Calculated properties

| crystal | space group | theory | remark | E_mix (ref. ZrCo4Cu and ZrMn4Cu, both F-43m) [meV atom⁻¹] |
|---|---|---|---|---|
| ZrMnCo3Cu | R3m | hybrid DFT (HSE06) | doubtful | -377.6 |